Simulation summary

* TiSnO4 (P-421m), put: acceptor, on: cation, density: saturated, kelvin: 300, level: hse06-edges: py-sc-fermi, on r2SCAN's energies with HSE06's band edges log₁₀ of the hole density p (cm⁻³) at 300 K 3.7, Fermi level relative to the VBM at 300 K 0.95 eV
* Mg1 S1 Te1 Zn1 (P3m1): py-sc-fermi, on r2SCAN's energies with HSE06's band edges log₁₀ of the hole density p (cm⁻³) at 300 K 18.0